DFT results

[DFT-PBEsol] RuCuZn2 in R-3m (remark: without LO-TO splitting): top zone-centre optical mode = 259 cm-1